Computed values

| Formula | Symmetry | Case | Theory | Remark | Result |
|---|---|---|---|---|---|
| corundum-type gallium oxide | - | Mn(Ga) defect, defect charge +1, spin moment 3 μB, concentration 1·10²⁰ cm⁻³, neglecting scattering by free electrons and holes | HSE06 (partly with r2SCAN force constants) + T-matrix and Boltzmann transport | the same calculation in r2SCAN missed its lab check on dopants that give free carriers; the defect's scattering is probably a little low; leaves out scattering by the defect's spin or reorientation | mode-averaged phonon-defect scattering rate at 1.5 THz with only the interatomic force constants (IFCs) perturbed 0.35 ns⁻¹; mode-averaged phonon-defect scattering rate at 2 THz with only the interatomic force constants (IFCs) perturbed 1.4 ns⁻¹; mode-averaged phonon-defect scattering rate at 3 THz with only the interatomic force constants (IFCs) perturbed 12 ns⁻¹; mode-averaged phonon-defect scattering rate at 4 THz with only the interatomic force constants (IFCs) perturbed 38 ns⁻¹; mode-averaged phonon-defect scattering rate at 6 THz with only the interatomic force constants (IFCs) perturbed 27 ns⁻¹; mode-averaged phonon-defect scattering rate at 8 THz with only the interatomic force constants (IFCs) perturbed 52 ns⁻¹ |
| c-boron nitride | - | Feᵢ defect, q = -1, S = 1/2, n_def = 1 × 10²⁰ cm⁻³, no scattering by free electrons or holes | r2SCAN + T-matrix and Boltzmann transport | this method missed its lab check on dopants that give free carriers; the defect's scattering is probably a little low; leaves out scattering by the defect's spin or reorientation | mode-averaged phonon-defect scattering rate at 3 THz with only the interatomic force constants (IFCs) perturbed 0.77 ns⁻¹; mode-averaged phonon-defect scattering rate at 4 THz with only the interatomic force constants (IFCs) perturbed 3.0 ns⁻¹; mode-averaged phonon-defect scattering rate at 6 THz with only the interatomic force constants (IFCs) perturbed 86 ns⁻¹; mode-averaged phonon-defect scattering rate at 8 THz with only the interatomic force constants (IFCs) perturbed 100 ns⁻¹; mode-averaged phonon-defect scattering rate at 12 THz with only the interatomic force constants (IFCs) perturbed 210 ns⁻¹; mode-averaged phonon-defect scattering rate at 16 THz with only the interatomic force constants (IFCs) perturbed 220 ns⁻¹ |
| β-silicon nitride | - | H(N) defect, H_N on the 2c site (3-fold axis), q = -2, relaxed to H_i beside V_N, phonon–carrier scattering neglected, 1e20 cm^-3 | r2SCAN + T-matrix and Boltzmann transport | this method missed its lab check on dopants that give free carriers; the defect's scattering is probably a little low; this method makes the pure crystal's conductivity far too high | mode-averaged phonon-defect scattering rate at 2 THz with only the interatomic force constants (IFCs) perturbed 1.4 ns⁻¹; mode-averaged phonon-defect scattering rate at 3 THz with only the interatomic force constants (IFCs) perturbed 15 ns⁻¹; mode-averaged phonon-defect scattering rate at 4 THz with only the interatomic force constants (IFCs) perturbed 130 ns⁻¹; mode-averaged phonon-defect scattering rate at 6 THz with only the interatomic force constants (IFCs) perturbed 110 ns⁻¹; mode-averaged phonon-defect scattering rate at 8 THz with only the interatomic force constants (IFCs) perturbed 140 ns⁻¹; mode-averaged phonon-defect scattering rate at 12 THz with only the interatomic force constants (IFCs) perturbed 140 ns⁻¹ |
| ZnInGaO₄ (indium gallium zinc oxide) | R3m | P(Zn) defect, ordered model, q = +3, n_def = 1×10²⁰ cm⁻³, without phonon-carrier scattering | PBEsol (partly with r2SCAN force constants) + T-matrix and Boltzmann transport | the same calculation in r2SCAN missed its lab check on dopants that give free carriers; the defect's scattering is probably a little low; the real, disordered material conducts heat much less well | mode-averaged phonon-defect scattering rate at 0.5 THz with only the interatomic force constants (IFCs) perturbed 0.083 ns⁻¹; mode-averaged phonon-defect scattering rate at 1 THz with only the interatomic force constants (IFCs) perturbed 1.7 ns⁻¹ |
| zinc-blende ZnSe | F-43m | C on Zn's site, neutral, 1e20 defects/cm³ | r2SCAN + T-matrix and Boltzmann transport | this method missed its lab check | mode-averaged phonon-defect scattering rate at 0.5 THz with only the interatomic force constants (IFCs) perturbed 0.56 ns⁻¹; mode-averaged phonon-defect scattering rate at 1 THz with only the interatomic force constants (IFCs) perturbed 20 ns⁻¹; mode-averaged phonon-defect scattering rate at 1.5 THz with only the interatomic force constants (IFCs) perturbed 100 ns⁻¹; mode-averaged phonon-defect scattering rate at 2 THz with only the interatomic force constants (IFCs) perturbed 39 ns⁻¹; mode-averaged phonon-defect scattering rate at 3 THz with only the interatomic force constants (IFCs) perturbed 28 ns⁻¹ |